Calculated properties

Compound, Space group, Case, Method, Remark, Change in the rigid work of separation per Cr atom (from the pure crystal's) [eV], "Peak traction (in rigid separation, estimated at r2SCAN's peak opening) [GPa]", "Relative change in the peak traction (from the pure crystal's, estimated at r2SCAN's peak opening) [%]"
ruthenium, #194, "cleavage through a sheet of Cr on Ru sites in the (0001) plane, 1 Cr per 4 primitive in-plane unit cells (planar density 3.95 × 10¹⁴ cm⁻²), electrically neutral cell, fracture plane between layers initially 2.13 Å apart", RPBE on rescaled r²SCAN geometries, not checked against measurements; may be of another magnetic state, 0.00, 34.1, -2.4